DFT results

The (112̄0) surface of BaOsF₆ [R3̄] (3.7 Å film) was studied in r²SCAN, where its EA equals 4.52 eV.